HSE06 on r²SCAN geometries run on amorphous InGaZnO4, In atom (bonded to 6 O; 2.94 Å from the defect) at interstitial H (charge +1; as a hydroxyl; nearest metals Ga at 2.3 Å, In at 2.6 Å, Ga at 2.6 Å, Zn at 2.7 Å and Ga at 2.9 Å) (remark: such values missed their lab check, which had only other elements; a learned potential made the glass) finished: quadrupole coupling C_Q of ¹¹⁵In = -158 MHz